[r2SCAN+rVV10] (101)-oriented alpha-cristobalite SiO2 with a silanol number of 4.9 OH/nm2 (all single silanols), reaction B-O-H* + SiCl4 → B-O-SiCl3* + HCl (next cycle's ligand exchange; following O-H* + BCl3 → O-BCl2* + HCl and then O-BCl2* + H2O → O-BCl(OH)* + HCl and then O-BCl(OH)* + H2O → O-B(OH)2* + HCl; the grafted B is bonded to one O of the surface), lateral cell size 1.63 nm²: change in outward dipole moment per cell from the pre-reaction to the post-reaction surface (any gaseous product removed) = 0.23 e Å